Calculated properties

compound, space group, functional, remark, formation energy from the elements [eV/atom]
In₂Sb₂Te₃Se₃, Pm, LDA, doubtful: it includes the strain energy of another functional's geometry, -0.22
NiCu₃Ag, Cm, r²SCAN, -, 0.13